Simulation summary

Calculations on C11H16Cl2N2OPd (C2, no. 5) with r2SCAN+rVV10 yield a mean Bader charge (N) of -1.13 e, a mean Bader charge (H) of 0.08 e, a mean Bader charge (Pd) of 0.71 e, a mean Bader charge (C) of 0.23 e, a mean Bader charge (O) of -1.09 e and a mean Bader charge (Cl) of -0.58 e. Calculations on CaI8Pb3 (R-3m, no. 166) with r2SCAN+rVV10 yield a mean Bader charge (Ca) of 1.53 e, a mean Bader charge (Pb) of 0.99 e and a mean Bader charge (I) of -0.56 e. With DFT (r2SCAN), we obtain for SrTaO2N (Pmn21) a mean Bader charge (Sr) of 1.60 e, a mean Bader charge (Ta) of 2.82 e, a mean Bader charge (O) of -1.38 e and a mean Bader charge (N) of -1.66 e. With r2SCAN+U, we obtain for CrVO4 (Pmn21) a mean Bader charge (Cr) of 1.94 e, a mean Bader charge (V) of 2.37 e and a mean Bader charge (O) of -1.08 e. With DFT (r2SCAN), we obtain for SnTbZn (P63/mmc, no. 194) a mean Bader charge (Tb) of 1.49 e, a mean Bader charge (Zn) of -0.40 e and a mean Bader charge (Sn) of -1.10 e. Calculations on Ag2O4PTl (I222, no. 23) with DFT (r2SCAN) yield a mean Bader charge (Tl) of 0.78 e, a mean Bader charge (Ag) of 0.67 e, a mean Bader charge (P) of 3.83 e and a mean Bader charge (O) of -1.49 e. With r2SCAN+rVV10, we obtain for BrGd2H2I3 (P3m1, no. 156) a mean Bader charge (Gd) of 1.84 e, a mean Bader charge (H) of -0.62 e, a mean Bader charge (I) of -0.59 e and a mean Bader charge (Br) of -0.67 e. Calculations on C10H8N2O4 (P21, no. 4) with r2SCAN+rVV10 yield a mean Bader charge (C) of 0.36 e, a mean Bader charge (H) of 0.10 e, a mean Bader charge (O) of -0.86 e and a mean Bader charge (N) of -0.47 e. With r2SCAN+rVV10, we obtain for Sr2NpS4 (Pbam) a mean Bader charge (Sr) of 1.54 e, a mean Bader charge (Np) of 2.07 e and a mean Bader charge (S) of -1.29 e. Calculations on C15H14N2OS (P-1) with r2SCAN+rVV10 yield a mean Bader charge (C) of 0.17 e, a mean Bader charge (H) of 0.09 e, a mean Bader charge (O) of -1.22 e, a mean Bader charge (N) of -1.28 e and a mean Bader charge (S) of -0.01 e. Calculations on AuPtSr3 (Cmmm, no. 65) with DFT (r2SCAN) yield a mean Bader charge (Sr) of 1.26 e, a mean Bader charge (Pt) of -2.07 e and a mean Bader charge (Au) of -1.71 e. With DFT (r2SCAN), we obtain for GeLi4O6Rh (C2, no. 5) a mean Bader charge (Li) of 0.90 e, a mean Bader charge (Rh) of 1.56 e, a mean Bader charge (Ge) of 2.47 e and a mean Bader charge (O) of -1.27 e. Calculations on La4O9Zn3 (Pnma, no. 62) with DFT (r2SCAN) yield a mean Bader charge (La) of 2.12 e, a mean Bader charge (Zn) of 1.29 e and a mean Bader charge (O) of -1.37 e. With r2SCAN+rVV10, we obtain for Cd4SeTe3 (Pmm2, no. 25) a mean Bader charge (Cd) of 0.66 e, a mean Bader charge (Te) of -0.61 e and a mean Bader charge (Se) of -0.81 e. With DFT (r2SCAN), we obtain for CaS2O7 (calcium pyrosulfate) (P-1, no. 2) a mean Bader charge (Ca) of 1.71 e, a mean Bader charge (S) of 4.03 e and a mean Bader charge (O) of -1.40 e. Calculations on CuIrRh4 (C2/m, no. 12) with DFT (r2SCAN) yield a mean Bader charge (Rh) of -0.01 e, a mean Bader charge (Ir) of -0.22 e and a mean Bader charge (Cu) of 0.27 e. With DFT (r2SCAN), we obtain for BCsNpS4 (P21/m, no. 11) a mean Bader charge (Cs) of 0.84 e, a mean Bader charge (Np) of 2.07 e, a mean Bader charge (B) of 1.60 e and a mean Bader charge (S) of -1.13 e. With r2SCAN+rVV10, we obtain for CaLa2ScSe4 (P2/m, no. 10) a mean Bader charge (Ca) of 1.42 e, a mean Bader charge (La) of 1.51 e, a mean Bader charge (Sc) of 1.64 e and a mean Bader charge (Se) of -1.52 e. With r2SCAN+rVV10, we obtain for BaZrSe3 (barium zirconium selenide) (C2221, no. 20) a mean Bader charge (Ba) of 1.55 e, a mean Bader charge (Zr) of 1.96 e and a mean Bader charge (Se) of -1.17 e. Calculations on Ac2Bi4LaTh (P2/m, no. 10) with r2SCAN+rVV10 yield a mean Bader charge (La) of 1.54 e, a mean Bader charge (Ac) of 1.68 e, a mean Bader charge (Th) of 1.75 e and a mean Bader charge (Bi) of -1.66 e. Calculations on La2Zn4In3Al (P-4m2) with DFT (r2SCAN) yield a mean Bader charge (La) of 1.44 e, a mean Bader charge (Zn) of -0.47 e, a mean Bader charge (In) of -0.45 e and a mean Bader charge (Al) of 0.35 e. Calculations on Ag4Zn (I4/m) with DFT (r2SCAN) yield a mean Bader charge (Ag) of -0.08 e and a mean Bader charge (Zn) of 0.33 e. With DFT (r2SCAN), we obtain for BaCu2GeS4 (I222) a mean Bader charge (Ba) of 1.54 e, a mean Bader charge (Cu) of 0.43 e, a mean Bader charge (Ge) of 1.41 e and a mean Bader charge (S) of -0.95 e. With DFT (r2SCAN), we obtain for As6Eu2O11 (P1, no. 1) a mean Bader charge (Eu) of 1.75 e, a mean Bader charge (As) of 1.71 e and a mean Bader charge (O) of -1.25 e. Calculations on Ga2Ni (I4/mmm, no. 139) with DFT (r2SCAN) yield a mean Bader charge (Ni) of -0.57 e and a mean Bader charge (Ga) of 0.29 e. With DFT (r2SCAN), we obtain for CoMg13 (C2/m, no. 12) a mean Bader charge (Mg) of 0.68 e and a mean Bader charge (Co) of -7.60 e. Calculations on ClCs2Hg (Cmcm, no. 63) with r2SCAN+rVV10 yield a mean Bader charge (Cs) of 0.74 e, a mean Bader charge (Hg) of -0.60 e and a mean Bader charge (Cl) of -0.87 e. With DFT (r2SCAN), we obtain for Cu7P (Fm-3m, no. 225) a mean Bader charge (Cu) of 0.08 e and a mean Bader charge (P) of -0.53 e. Calculations on CaMg5Rh6 (Immm) with DFT (r2SCAN) yield a mean Bader charge (Ca) of 1.21 e, a mean Bader charge (Mg) of 1.58 e and a mean Bader charge (Rh) of -1.52 e. Calculations on AsI6MgTl (P312, no. 149) with r2SCAN+rVV10 yield a mean Bader charge (Tl) of 0.61 e, a mean Bader charge (Mg) of 1.68 e, a mean Bader charge (As) of 0.67 e and a mean Bader charge (I) of -0.49 e. With r2SCAN+rVV10, we obtain for AlLa2NSr (P4/mmm, no. 123) a mean Bader charge (Sr) of 1.26 e, a mean Bader charge (La) of 1.31 e, a mean Bader charge (Al) of -2.01 e and a mean Bader charge (N) of -1.86 e. With r2SCAN+U, we obtain for ClO3PuTi (C2/m, no. 12) a mean Bader charge (Pu) of 2.14 e, a mean Bader charge (Ti) of 2.38 e, a mean Bader charge (O) of -1.26 e and a mean Bader charge (Cl) of -0.75 e.